According to r²SCAN, CrNi3 (I4/mmm) has a largest atomic moment of 2.40 μB, a magnetisation of 0.10 T, a size of the spin polarisation at Fermi level of 24 % and a lead of parallel spins over the best other order of -72 meV per magnetic atom.

At the r2SCAN+U level, Fe5AlMo2O12 (R3) shows a density of 5.49 g/cm³ and an energy above competing phases of 69 meV/atom.

At the r2SCAN+U level, MnHfN2 (I41/amd) shows a density of 9.37 g/cm³ and an energy above competing phases of -64 meV/atom.

At the r2SCAN+rVV10 level, the Hg3AsSe4I (10-10) surface (P63mc) shows a surface energy of 0.53 J/m².